Simulation summary

GGA-PBEsol predicts that interstitial F at the 1/2⟨110⟩ 60° dislocation in Pt [Fm-3m] (Burgers vector 1/2⟨110⟩, line along ⟨110⟩, glide plane (111), one defect per 8.3 Å of line) has a distance from F to its nearest atom (at the core) of 2.13 Å, a Löwdin charge of F (at the core) of -0.52 e, a distance of its best site from the core's centre of 3.0 Å and an excess Voronoi volume of its best site in the clean core of 4.6 %.
r²SCAN gives Be_Ti substitutional defect in amorphous Ti42Si8N50 (site-averaged) (remark: not checked against measurements; a learned potential made the glass) a substitution energy (against bulk Be and bulk Ti) of 1.37 eV.
r2SCAN on HSE06 geometries gives lutetium at the hafnium position next to titanium at the hafnium position (Lu_Hf–Ti_Hf) in baddeleyite-type hafnium oxide (charge 0, spin 1/2, about C1 symmetry, nucleus: Hf with 7 O at 2.04 to 2.27 Å, 2.27 Å from the atom with the most spin) a net spin on the atom (in its Voronoi cell) of -0.011 electrons.
HSE predicts that V_O near the Al2SiO5/GaN(0001) interface (1.1 Å into the amorphous Al2SiO5 from interface 2, the N face, (000-1), of GaN against Al2SiO5, total charge 0, reaction: among the atoms of the O vacancy + H2, a step that breaks Al-Si and H-H and forms Al-H, Al-H, Al-H, O-Si and Si-H) (remark: one path at one site in one model; not checked against measurements) has a reaction energy (final less initial state) of -0.21 eV.
PBEsol ΔSCF on r2SCAN+rVV10 geometries gives a surface O atom (bonded to H and Al, and to Zr of the adsorbate; 0.5 Å below the adsorbate-free surface's top heavy atom) beside reacted Zr(NEtMe)4 (turned into C12H33N4Zr (with H from the slab, on O)) on non-crystalline Al2O3 carrying 7.2 OH per nm² of surface (0.45 nm⁻² coverage) (remark: its lab check passed, but had no case like this; one small patch, and a learned potential made the glass; the surface is metastable, as it has a lower form; other products may be lower) a core-level O 1s binding energy (from the vacuum level of the adsorbate-free surface, calibrated to one measured line) of 536.88 eV and a core-level O 1s binding-energy shift (relative to the substrate's own line) of 0.84 eV.
r²SCAN gives titanium dioxide [P42/mnm, #136] (rutile-type, (010)[001] shear, all other stress components relaxed) (remark: past the first instability in r2SCAN) a strain normal to the plane (at 24.5% shear strain) of 3.5 %, a strain normal to the plane (at 28% shear strain) of 4.4 %, a strain normal to the plane (at 31.5% shear strain) of 5.1 %, a strain normal to the plane (at 33.4% shear strain) of 5.4 %, a strain normal to the plane (at 35% shear strain) of 5.6 % and a strain normal to the plane (at 36.8% shear strain) of 6.3 %.
r2SCAN + one-dimensional multiphonon theory with HSE06 coupling predicts that nickel at the zirconium position (Ni_Zr) in monoclinic zirconia [P21/c, #14] (spin-polarized, total moment 1 μB at charge state -1 and 2 μB at charge state -2) (remark: other routes probably dominate; such values missed their lab check badly, and real capture can be far faster) has a direct multiphonon capture cross-section at 300 K (electron capture at charge -1) of 1.3e-24 cm².
r2SCAN+rVV10 predicts that layered hexagonal (held flat) ZnO with Na on 8.33% of the cation sites and Ga on 8.33% of the cation sites (stress-free, one quasi-random Zn40Na4Ga4O48 cell) has an effective coordination number of O of 4.4 and a mean bond length of O of 2.024 Å.
r²SCAN gives interfacial Ag at coincident Mo(110)/TiN(001) (most compressed Mo site, solute density 1/0.84 nm⁻², coincidence cell 12:10, twist 26.2°, ε(TiN) = -1.9%, -4.1%) (remark: not checked against measurements; an idealized interface, with no sites tried inside the TiN) a segregation energy from a substitutional site in bulk Mo (negative if bound) of -0.25 eV.
r²SCAN gives yttrium diffusing by the vacancy mechanism in nickel disilicide [Fm-3m, #225] (occupying the Ni lattice site, associated with a missing Ni atom) (remark: this method missed its lab check) an activation energy of diffusion at a fixed vacancy concentration of 0.68 eV.
PBEsol ΔSCF on r2SCAN+rVV10 geometries gives a Ru atom (in C7H9Ru; bonded to 5 C, and to O and 3 Ir of the surface) of the adsorbed product of the step Ru(EtCp)2 → Ru(EtCp)* + EtCp* on O-covered Ir(111) (0.25 ML, fcc sites, 2×2) (0.98 nm⁻² coverage) (remark: its lab check passed, but had no case like this; its calibration, in a metal, may not carry over; the product may have lower forms; less sure for a transition metal in a compound) a core-level Ru 3d5/2 binding energy (from the Fermi level, calibrated to one measured line) of 279.92 eV.
RPBE//rev-vdW-DF2 gives the surface reaction HCOOH* → COOH* + H* over Rh(111) at a Me-amd coverage of 2.5 per nm² (1.57 nm² cell, Me-amd: N,N'-dimethylacetamidinate) (remark: the barrier may be too high, as the path starts above the reactants' lowest state; the clean surface's value is doubtful; the clean surface's cell may differ in width) an energy of the transition state less that on the clean surface, both relative to the gas of 0.18 eV.
HSE06-D3(BJ)//r2SCAN+rVV10 gives the reaction C2H5* + H* → C2H6(g) (recombinative desorption) at two top atoms that face each other across a trough (Al-C2H5 and Sb-H) on otherwise clean (110)-oriented AlSb surface (1.61 nm² slab cell) (remark: not checked against measurements) a reaction energy (to the separated products) of -0.46 eV, a reaction energy (to the adsorbed products, before desorption) of -0.81 eV and a desorption energy of the gaseous product of 0.35 eV.
r2SCAN on r2SCAN+rVV10 geometries gives one NH3 molecule in amorphous SiO_x network with stoichiometry x = 1.5 (represented by Si44O66) (guest in the most stable position of one cell, its centre 2.47 Å from the nearest atom of the empty glass, nearest guest–host pair N–Si at 2.18 Å) (remark: not checked against measurements; the glass is a bond-switching model) a solution energy (from the free gas, negative if bound) of -0.46 eV.
r2SCAN on PBEsol geometries gives Ru24Ta36N40 (amorphous) (formed by rapid cooling of the melt) (remark: not fully relaxed; a learned potential made the glass) a density of states at the Fermi level of 0.36 states/(eV atom).
HSE gives N_O in amorphous In-Ga oxide (In:Ga = 1:5) (on a threefold-coordinated O site with Ga neighbors at 1.84, 1.91 and 1.95 Å in the pristine host) (remark: a learned potential made the glass; not checked against measurements, and a related check on crystals missed; a single hole may be bound too weakly; one site in one model) a transition level below conduction band (+1/0) of 1.35 eV, a transition level below conduction band (0/-1) of 1.31 eV, a transition level above valence band (+1/0) of 1.72 eV and a transition level above valence band (0/-1) of 1.76 eV.